DFT results

When O-site S (S(O)) in bixbyite indium sesquioxide (charge +1, spin 1/2, about C1 symmetry, nucleus: In with 6 O at 2.11 to 2.33 Å, 4.58 Å from the atom with the most spin) is calculated with DD-PBE0 on HSE06 geometries (remark: this charge is never the stable one), the indium-115 quadrupole coupling constant eQV_zz/h is 129 MHz and the site spin magnetisation (Voronoi-cell integration) is 0.003 electrons.